Calculated properties

## Ta3NbSe8 (space group P-6m2)
PBE+D3(BJ) results
a-axis length: 3.425 Å
lattice constant c: 24.47 Å